Relaxed structures from a DFT study of these cases, among others:
- the reaction O(surface) + 2 HF(g) → 2 F(surface) + H2O(g) on α-quartz SiO2(0001) with 9.7 F per nm², after replacing 0.7 O per nm² by 2 F each
- the reaction O(surface) + F2(g) → 2 F(surface) + 1/2 O2(g) on α-quartz SiO2(0001) with 9.7 F per nm², after replacing 0.7 O per nm² by 2 F each
- the removal of one surface atom as SiF4(g) on α-quartz SiO2(0001) with 9.7 F per nm², after replacing 0.7 O per nm² by 2 F each
- the reaction O(surface) + 2 HF(g) → 2 F(surface) + H2O(g) on α-quartz SiO2(0001) with 9.7 F per nm², after replacing 1.4 O per nm² by 2 F each
- the reaction O(surface) + F2(g) → 2 F(surface) + 1/2 O2(g) on α-quartz SiO2(0001) with 9.7 F per nm², after replacing 1.4 O per nm² by 2 F each
- the removal of one surface atom as SiF4(g) on α-quartz SiO2(0001) with 9.7 F per nm², after replacing 1.4 O per nm² by 2 F each
- the reaction O(surface) + 2 HF(g) → 2 F(surface) + H2O(g) on α-quartz SiO2(0001) with 9.7 F per nm², after replacing 2.1 O per nm² by 2 F each
- the reaction O(surface) + F2(g) → 2 F(surface) + 1/2 O2(g) on α-quartz SiO2(0001) with 9.7 F per nm², after replacing 2.1 O per nm² by 2 F each

They can include metastable forms and reference structures, such as a clean host or a free molecule. Learned potentials proposed many of the starting structures, and made any amorphous part.

The surface at one coverage (F16H14O69Si35), relaxed in r2SCAN+rVV10 with the first 56 atoms held:
134
Lattice="12.8783 0 0 -6.4392 11.153 0 0 0 29" pbc="T T F"
O 4.898 0.035 2
H 0.004 0.703 2.009
O 0.299 1.628 2
H 8.283 2.296 2.009
O 8.578 3.221 2
H 3.683 3.89 2.009
O 3.978 4.815 2
H -0.916 5.483 2.009
O -0.621 6.408 2
H 7.363 7.076 2.009
O 7.658 8.001 2
H 2.764 8.669 2.009
O 3.058 9.595 2
H -1.836 10.263 2.009
H 6.634 0.006 2.192
H 2.035 1.599 2.192
H 10.314 3.192 2.192
H 5.714 4.786 2.192
H 1.115 6.379 2.192
H -3.484 7.972 2.192
H 4.794 9.565 2.192
O 7.541 0.274 2.441
O 2.942 1.867 2.441
O -1.658 3.46 2.441
O 6.621 5.053 2.441
O 2.022 6.647 2.441
O -2.578 8.24 2.441
O 5.701 9.833 2.441
Si 4.106 0.968 3.098
Si -0.493 2.562 3.098
Si 7.786 4.155 3.098
Si 3.187 5.748 3.098
Si -1.413 7.341 3.098
Si 6.866 8.935 3.098
Si 2.267 10.528 3.098
O 9.677 0.513 3.697
O 5.077 2.107 3.697
O 0.478 3.7 3.697
O 8.757 5.293 3.697
O 4.157 6.887 3.697
O -0.442 8.48 3.697
O -5.042 10.073 3.697
O -0.869 1.538 4.291
O 7.41 3.131 4.291
O 2.81 4.724 4.291
O -1.789 6.317 4.291
O 6.49 7.911 4.291
O 1.891 9.504 4.291
O -2.709 11.097 4.291
Si 10.744 0.739 4.89
Si 6.144 2.333 4.89
Si 1.545 3.926 4.89
Si -3.054 5.519 4.89
Si 5.225 7.113 4.89
Si 0.625 8.706 4.89
Si -3.974 10.299 4.89
O 6.633 0.912 5.474
O 2.033 2.512 5.491
O 10.319 4.109 5.498
O 5.724 5.702 5.489
O 1.128 7.298 5.491
O -3.475 8.889 5.488
O 4.806 10.482 5.492
O 10.043 1.575 6.083
O 5.459 3.169 6.092
O 0.851 4.765 6.085
O 9.134 6.36 6.089
O 4.527 7.95 6.085
O -0.093 9.534 6.077
O -4.675 11.134 6.085
Si 1.7 1.476 6.688
Si 9.994 3.067 6.693
Si 5.41 4.667 6.691
Si 0.806 6.259 6.688
Si -3.789 7.856 6.691
Si 4.483 9.445 6.688
Si -0.159 11.033 6.665
O 4.815 0.158 7.271
O 0.234 1.736 7.303
O 8.525 3.328 7.304
O 3.944 4.927 7.308
O -0.656 6.528 7.309
O 7.627 8.12 7.316
O 3.009 9.713 7.293
O 7.36 0.063 7.851
O 2.784 1.676 7.871
O -1.804 3.25 7.88
O 6.503 4.87 7.865
O 1.901 6.454 7.86
O -2.69 8.06 7.86
O 5.564 9.627 7.872
Si 2.248 10.538 8.447
Si 4.102 0.975 8.473
Si -0.489 2.557 8.497
Si 7.803 4.153 8.493
Si 3.205 5.749 8.489
Si -1.383 7.358 8.491
Si 6.878 8.937 8.495
F 9.62 0.554 8.939
O 5.087 2.106 9.067
O 0.491 3.713 9.067
O 8.8 5.269 9.099
O 4.181 6.882 9.094
O -0.389 8.485 9.088
O -5.026 10.074 9.101
O -0.829 1.553 9.698
O 7.402 3.151 9.69
O 2.817 4.742 9.687
O -1.773 6.359 9.694
O 6.5 7.93 9.697
O 1.916 9.588 9.698
O -2.694 11.113 9.675
Si 6.197 2.247 10.229
Si 1.602 3.851 10.227
Si -2.96 5.439 10.246
Si 5.295 7.034 10.248
Si 0.727 8.655 10.24
Si -3.888 10.207 10.234
F 6.757 0.831 10.617
F 2.154 2.433 10.626
F 1.328 7.255 10.626
F -3.315 8.792 10.614
F 10.522 4.044 10.654
F 5.86 5.623 10.652
F 5.178 10.493 10.914
Si 11.567 0.902 11.069
F 10.115 1.309 11.476
F 5.553 2.866 11.51
F 0.961 4.482 11.504
F 9.273 6.056 11.527
F 4.657 7.67 11.523
F 0.08 9.259 11.526
F -4.506 10.823 11.53
F -0.352 1.336 12.222

The surface at one coverage (F18H14O68Si35), relaxed in r2SCAN+rVV10 with the first 56 atoms held:
135
Lattice="12.8783 0 0 -6.4392 11.153 0 0 0 29" pbc="T T F"
O 4.898 0.035 2
H 0.004 0.703 2.009
O 0.299 1.628 2
H 8.283 2.296 2.009
O 8.578 3.221 2
H 3.683 3.89 2.009
O 3.978 4.815 2
H -0.916 5.483 2.009
O -0.621 6.408 2
H 7.363 7.076 2.009
O 7.658 8.001 2
H 2.764 8.669 2.009
O 3.058 9.595 2
H -1.836 10.263 2.009
H 6.634 0.006 2.192
H 2.035 1.599 2.192
H 10.314 3.192 2.192
H 5.714 4.786 2.192
H 1.115 6.379 2.192
H -3.484 7.972 2.192
H 4.794 9.565 2.192
O 7.541 0.274 2.441
O 2.942 1.867 2.441
O -1.658 3.46 2.441
O 6.621 5.053 2.441
O 2.022 6.647 2.441
O -2.578 8.24 2.441
O 5.701 9.833 2.441
Si 4.106 0.968 3.098
Si -0.493 2.562 3.098
Si 7.786 4.155 3.098
Si 3.187 5.748 3.098
Si -1.413 7.341 3.098
Si 6.866 8.935 3.098
Si 2.267 10.528 3.098
O 9.677 0.513 3.697
O 5.077 2.107 3.697
O 0.478 3.7 3.697
O 8.757 5.293 3.697
O 4.157 6.887 3.697
O -0.442 8.48 3.697
O -5.042 10.073 3.697
O -0.869 1.538 4.291
O 7.41 3.131 4.291
O 2.81 4.724 4.291
O -1.789 6.317 4.291
O 6.49 7.911 4.291
O 1.891 9.504 4.291
O -2.709 11.097 4.291
Si 10.744 0.739 4.89
Si 6.144 2.333 4.89
Si 1.545 3.926 4.89
Si -3.054 5.519 4.89
Si 5.225 7.113 4.89
Si 0.625 8.706 4.89
Si -3.974 10.299 4.89
O 6.651 0.927 5.493
O 2.039 2.509 5.475
O 10.316 4.108 5.495
O 5.713 5.698 5.496
O 1.111 7.292 5.493
O -3.472 8.895 5.503
O 4.806 10.483 5.488
O 10.041 1.575 6.084
O 5.422 3.162 6.074
O 0.855 4.762 6.091
O 9.122 6.362 6.075
O 4.543 7.955 6.092
O -0.068 9.548 6.084
O -4.684 11.134 6.08
Si 1.699 1.479 6.67
Si 9.986 3.069 6.689
Si 5.36 4.653 6.679
Si 0.792 6.258 6.694
Si -3.795 7.849 6.695
Si 4.5 9.451 6.694
Si -0.106 11.041 6.689
O 4.864 0.156 7.302
O 0.236 1.756 7.283
O 8.512 3.333 7.295
O 3.891 4.926 7.281
O -0.673 6.508 7.318
O 7.618 8.114 7.312
O 3.037 9.709 7.319
O 2.789 1.673 7.848
O 7.422 0.078 7.865
O -1.815 3.258 7.876
O 6.422 4.81 7.885
O 1.881 6.47 7.872
O -2.708 8.032 7.876
O 5.603 9.665 7.859
Si 7.797 4.207 8.447
Si 4.112 0.993 8.453
Si -0.488 2.576 8.477
Si 3.192 5.758 8.481
Si -1.395 7.344 8.502
Si 6.904 8.953 8.495
Si 2.294 10.539 8.492
F 8.725 5.438 8.793
F 5.065 2.149 8.947
O 9.718 0.519 9.086
O 0.495 3.714 9.065
O 4.197 6.876 9.069
O -0.413 8.506 9.056
O -4.964 10.067 9.09
O 3.766 0.048 9.704
O -0.838 1.566 9.686
O 2.81 4.761 9.69
O -1.732 6.359 9.721
O 6.492 7.966 9.7
O 1.906 9.542 9.699
O 7.608 3.344 9.773
Si 10.838 0.664 10.235
Si 1.607 3.851 10.223
Si 5.295 7.051 10.238
Si 0.678 8.665 10.232
Si -3.854 10.257 10.244
F 2.171 2.437 10.613
F -3.231 8.87 10.649
F 4.965 10.408 10.638
F 5.886 5.657 10.659
F 1.217 7.254 10.669
F -2.224 4.112 10.849
F 7.219 1.071 10.9
Si -2.281 5.67 11.047
Si 7.119 2.625 11.11
F 9.124 6.066 11.386
F 10.201 1.3 11.512
F 5.645 2.969 11.487
F 0.956 4.468 11.502
F 4.626 7.677 11.502
F 0.016 9.332 11.481
F -4.515 10.86 11.523
F 8.036 3.046 12.3
F -1.384 6.069 12.259

The surface at one coverage (F20H14O67Si35), relaxed in r2SCAN+rVV10 with the first 56 atoms held:
136
Lattice="12.8783 0 0 -6.4392 11.153 0 0 0 29" pbc="T T F"
O 4.898 0.035 2
H 0.004 0.703 2.009
O 0.299 1.628 2
H 8.283 2.296 2.009
O 8.578 3.221 2
H 3.683 3.89 2.009
O 3.978 4.815 2
H -0.916 5.483 2.009
O -0.621 6.408 2
H 7.363 7.076 2.009
O 7.658 8.001 2
H 2.764 8.669 2.009
O 3.058 9.595 2
H -1.836 10.263 2.009
H 6.634 0.006 2.192
H 2.035 1.599 2.192
H 10.314 3.192 2.192
H 5.714 4.786 2.192
H 1.115 6.379 2.192
H -3.484 7.972 2.192
H 4.794 9.565 2.192
O 7.541 0.274 2.441
O 2.942 1.867 2.441
O -1.658 3.46 2.441
O 6.621 5.053 2.441
O 2.022 6.647 2.441
O -2.578 8.24 2.441
O 5.701 9.833 2.441
Si 4.106 0.968 3.098
Si -0.493 2.562 3.098
Si 7.786 4.155 3.098
Si 3.187 5.748 3.098
Si -1.413 7.341 3.098
Si 6.866 8.935 3.098
Si 2.267 10.528 3.098
O 9.677 0.513 3.697
O 5.077 2.107 3.697
O 0.478 3.7 3.697
O 8.757 5.293 3.697
O 4.157 6.887 3.697
O -0.442 8.48 3.697
O -5.042 10.073 3.697
O -0.869 1.538 4.291
O 7.41 3.131 4.291
O 2.81 4.724 4.291
O -1.789 6.317 4.291
O 6.49 7.911 4.291
O 1.891 9.504 4.291
O -2.709 11.097 4.291
Si 10.744 0.739 4.89
Si 6.144 2.333 4.89
Si 1.545 3.926 4.89
Si -3.054 5.519 4.89
Si 5.225 7.113 4.89
Si 0.625 8.706 4.89
Si -3.974 10.299 4.89
O 6.643 0.925 5.495
O 2.038 2.516 5.5
O 10.313 4.107 5.495
O 5.719 5.704 5.501
O 1.118 7.295 5.49
O -3.468 8.897 5.505
O 4.802 10.475 5.47
O 10.052 1.575 6.09
O 5.423 3.17 6.067
O 0.859 4.768 6.09
O 9.126 6.365 6.077
O 4.521 7.948 6.083
O -0.074 9.545 6.082
O -4.688 11.135 6.077
Si 1.697 1.471 6.687
Si 9.997 3.071 6.695
Si 5.372 4.656 6.684
Si 0.806 6.263 6.696
Si -3.786 7.852 6.699
Si 4.465 9.448 6.669
Si -0.124 11.038 6.688
O 4.844 0.149 7.299
O 0.229 1.74 7.296
O 8.526 3.325 7.311
O 3.907 4.929 7.295
O -0.657 6.517 7.323
O 7.62 8.119 7.307
O 3 9.723 7.278
O 5.555 9.652 7.845
O 7.397 0.082 7.871
O 2.768 1.637 7.887
O -1.797 3.275 7.874
O 6.444 4.817 7.88
O 1.904 6.483 7.865
O -2.705 8.029 7.884
Si 4.143 1.032 8.451
Si -0.48 2.579 8.485
Si 7.808 4.203 8.457
Si 3.213 5.777 8.487
Si -1.382 7.356 8.503
Si 6.874 8.966 8.456
Si 2.285 10.551 8.47
F 5.089 2.251 8.796
F 8.741 5.427 8.813
F -5.044 10.116 8.947
O 9.715 0.534 9.047
O -0.393 8.517 9.05
O 0.525 3.701 9.064
O 4.231 6.891 9.065
O -0.861 1.593 9.704
O 2.818 4.795 9.704
O -1.709 6.373 9.726
O 6.509 8.034 9.71
O 1.933 9.548 9.683
O 3.949 0.17 9.778
O 7.602 3.343 9.784
Si 10.804 0.69 10.225
Si 1.619 3.878 10.235
Si 5.324 7.09 10.237
Si 0.71 8.663 10.215
F 1.253 7.252 10.645
F 4.921 10.436 10.649
F 2.208 2.488 10.669
F 5.942 5.706 10.653
F 7.118 1.049 10.835
F -2.265 4.195 10.951
F -2.808 9.062 10.958
Si 7.031 2.6 11.075
Si -2.288 5.76 11.077
Si -2.952 10.618 11.132
F 5.54 2.957 11.377
F 9.124 6.212 11.377
F 10.126 1.334 11.477
F 0.933 4.51 11.49
F 4.64 7.698 11.501
F 0.062 9.326 11.474
F -4.437 10.924 11.5
F 7.884 2.981 12.322
F -1.395 6.196 12.281
F -2.049 11.091 12.312

The surface at one coverage (F22H14O66Si35), relaxed in r2SCAN+rVV10 with the first 56 atoms held:
137
Lattice="12.8783 0 0 -6.4392 11.153 0 0 0 29" pbc="T T F"
O 4.898 0.035 2
H 0.004 0.703 2.009
O 0.299 1.628 2
H 8.283 2.296 2.009
O 8.578 3.221 2
H 3.683 3.89 2.009
O 3.978 4.815 2
H -0.916 5.483 2.009
O -0.621 6.408 2
H 7.363 7.076 2.009
O 7.658 8.001 2
H 2.764 8.669 2.009
O 3.058 9.595 2
H -1.836 10.263 2.009
H 6.634 0.006 2.192
H 2.035 1.599 2.192
H 10.314 3.192 2.192
H 5.714 4.786 2.192
H 1.115 6.379 2.192
H -3.484 7.972 2.192
H 4.794 9.565 2.192
O 7.541 0.274 2.441
O 2.942 1.867 2.441
O -1.658 3.46 2.441
O 6.621 5.053 2.441
O 2.022 6.647 2.441
O -2.578 8.24 2.441
O 5.701 9.833 2.441
Si 4.106 0.968 3.098
Si -0.493 2.562 3.098
Si 7.786 4.155 3.098
Si 3.187 5.748 3.098
Si -1.413 7.341 3.098
Si 6.866 8.935 3.098
Si 2.267 10.528 3.098
O 9.677 0.513 3.697
O 5.077 2.107 3.697
O 0.478 3.7 3.697
O 8.757 5.293 3.697
O 4.157 6.887 3.697
O -0.442 8.48 3.697
O -5.042 10.073 3.697
O -0.869 1.538 4.291
O 7.41 3.131 4.291
O 2.81 4.724 4.291
O -1.789 6.317 4.291
O 6.49 7.911 4.291
O 1.891 9.504 4.291
O -2.709 11.097 4.291
Si 10.744 0.739 4.89
Si 6.144 2.333 4.89
Si 1.545 3.926 4.89
Si -3.054 5.519 4.89
Si 5.225 7.113 4.89
Si 0.625 8.706 4.89
Si -3.974 10.299 4.89
O 6.629 0.915 5.479
O 2.047 2.525 5.51
O 10.32 4.11 5.499
O 5.722 5.705 5.496
O 1.125 7.301 5.505
O -3.475 8.892 5.495
O 4.803 10.486 5.504
O 10.034 1.576 6.078
O 5.455 3.173 6.088
O 0.83 4.769 6.068
O 9.134 6.364 6.089
O 4.505 7.95 6.068
O -0.084 9.542 6.082
O -4.679 11.144 6.074
Si 1.717 1.476 6.699
Si 9.981 3.066 6.688
Si 5.407 4.667 6.695
Si 0.787 6.253 6.691
Si -3.787 7.858 6.698
Si 4.457 9.436 6.686
Si -0.151 11.038 6.676
O 4.824 0.15 7.294
O 0.242 1.742 7.301
O 8.513 3.334 7.294
O 3.939 4.923 7.316
O -0.676 6.523 7.308
O 7.624 8.125 7.321
O 2.983 9.711 7.284
O 7.375 0.095 7.855
O 2.788 1.655 7.895
O -1.826 3.24 7.886
O 6.496 4.878 7.87
O 1.868 6.423 7.88
O -2.693 8.066 7.871
O 5.519 9.592 7.889
Si 2.264 10.564 8.447
Si 4.125 0.991 8.489
Si -0.452 2.632 8.452
Si 7.811 4.18 8.482
Si 3.231 5.807 8.462
Si -1.379 7.372 8.492
Si 6.898 9.007 8.459
F 0.5 3.848 8.794
F 4.179 7.02 8.822
F -5.059 10.244 8.802
F 9.676 0.557 8.921
O 5.12 2.157 9.016
O 8.821 5.3 9.057
O -0.36 8.489 9.068
O 3.835 0.01 9.725
O 7.427 3.197 9.703
O -1.769 6.395 9.715
O 1.92 9.633 9.709
O -0.656 1.779 9.781
O 3.017 4.943 9.786
O 6.712 8.152 9.791
Si 6.196 2.31 10.208
Si -2.978 5.487 10.239
Si 0.739 8.685 10.234
F 6.728 0.901 10.654
F 10.48 4.1 10.697
F 1.359 7.304 10.655
F 2.599 2.662 10.897
F 6.147 5.906 10.902
F -3.123 8.943 10.897
F 5.441 10.662 10.94
Si 11.751 1.064 11.125
Si 2.467 4.217 11.095
Si 6.107 7.464 11.097
Si -3.152 10.504 11.065
F 5.509 2.976 11.447
F 0.965 4.536 11.383
F 4.626 7.883 11.372
F -4.618 10.937 11.392
F 10.264 1.378 11.486
F 9.203 6.141 11.477
F 0.049 9.294 11.497
F -0.232 1.527 12.316
F 3.304 4.653 12.335
F 6.963 7.851 12.342
F -2.251 10.912 12.272

The surface at one coverage (F26H14O64Si35), relaxed in r2SCAN+rVV10 with the first 56 atoms held:
139
Lattice="12.8783 0 0 -6.4392 11.153 0 0 0 29" pbc="T T F"
O 4.898 0.035 2
H 0.004 0.703 2.009
O 0.299 1.628 2
H 8.283 2.296 2.009
O 8.578 3.221 2
H 3.683 3.89 2.009
O 3.978 4.815 2
H -0.916 5.483 2.009
O -0.621 6.408 2
H 7.363 7.076 2.009
O 7.658 8.001 2
H 2.764 8.669 2.009
O 3.058 9.595 2
H -1.836 10.263 2.009
H 6.634 0.006 2.192
H 2.035 1.599 2.192
H 10.314 3.192 2.192
H 5.714 4.786 2.192
H 1.115 6.379 2.192
H -3.484 7.972 2.192
H 4.794 9.565 2.192
O 7.541 0.274 2.441
O 2.942 1.867 2.441
O -1.658 3.46 2.441
O 6.621 5.053 2.441
O 2.022 6.647 2.441
O -2.578 8.24 2.441
O 5.701 9.833 2.441
Si 4.106 0.968 3.098
Si -0.493 2.562 3.098
Si 7.786 4.155 3.098
Si 3.187 5.748 3.098
Si -1.413 7.341 3.098
Si 6.866 8.935 3.098
Si 2.267 10.528 3.098
O 9.677 0.513 3.697
O 5.077 2.107 3.697
O 0.478 3.7 3.697
O 8.757 5.293 3.697
O 4.157 6.887 3.697
O -0.442 8.48 3.697
O -5.042 10.073 3.697
O -0.869 1.538 4.291
O 7.41 3.131 4.291
O 2.81 4.724 4.291
O -1.789 6.317 4.291
O 6.49 7.911 4.291
O 1.891 9.504 4.291
O -2.709 11.097 4.291
Si 10.744 0.739 4.89
Si 6.144 2.333 4.89
Si 1.545 3.926 4.89
Si -3.054 5.519 4.89
Si 5.225 7.113 4.89
Si 0.625 8.706 4.89
Si -3.974 10.299 4.89
O 6.646 0.932 5.511
O 2.039 2.52 5.509
O 10.316 4.114 5.511
O 5.721 5.71 5.508
O 1.136 7.311 5.514
O -3.467 8.899 5.507
O 4.801 10.482 5.484
O 10.025 1.578 6.069
O 5.431 3.179 6.068
O 0.849 4.78 6.074
O 9.111 6.366 6.067
O 4.514 7.954 6.076
O -0.097 9.552 6.063
O -4.693 11.138 6.073
Si 1.691 1.472 6.692
Si 9.968 3.062 6.691
Si 5.378 4.661 6.693
Si 0.818 6.263 6.707
Si -3.805 7.85 6.691
Si 4.461 9.447 6.677
Si -0.143 11.034 6.691
O 4.823 0.162 7.29
O 0.217 1.747 7.292
O 8.494 3.33 7.293
O 3.913 4.927 7.307
O -0.653 6.534 7.317
O 7.602 8.126 7.293
O 2.994 9.723 7.29
O 7.357 0.042 7.899
O 2.748 1.633 7.903
O -1.855 3.229 7.899
O 6.451 4.843 7.891
O 1.898 6.452 7.895
O -2.737 8.014 7.89
O 5.543 9.65 7.857
Si -0.471 2.639 8.449
Si 6.875 8.98 8.449
Si 4.136 1.046 8.45
Si 7.821 4.226 8.453
Si 3.23 5.781 8.501
Si -1.358 7.426 8.46
Si 2.301 10.603 8.451
F 9.685 0.671 8.796
F 5.083 2.269 8.784
F 0.471 3.864 8.777
F 8.785 5.433 8.794
F -0.416 8.651 8.799
F -5.036 10.131 8.922
O 4.247 6.933 9.024
O 2.916 4.813 9.739
O 6.533 8.047 9.712
O 3.967 0.19 9.783
O -0.635 1.793 9.79
O 7.624 3.381 9.79
O -1.546 6.578 9.796
O 2.138 9.734 9.78
Si 5.313 7.137 10.218
F 5.885 5.753 10.696
F 7.223 1.068 10.844
F 5.279 10.647 10.82
F 2.508 2.585 10.947
F -2.051 4.308 10.895
F 1.667 7.484 10.93
F -2.826 9.077 10.945
Si 11.675 1.042 11.075
Si 7.095 2.617 11.083
Si 2.409 4.146 11.09
Si -2.115 5.865 11.102
Si 1.574 9.045 11.101
Si -2.955 10.633 11.124
F 10.193 1.44 11.383
F 5.592 2.93 11.385
F 0.921 4.509 11.409
F -3.601 6.25 11.394
F 4.598 7.804 11.439
F 0.077 9.408 11.373
F -4.448 10.953 11.463
F -0.334 1.387 12.323
F 7.939 3.019 12.33
F 3.292 4.612 12.29
F -1.252 6.257 12.341
F 2.415 9.483 12.338
F -2.073 11.092 12.326
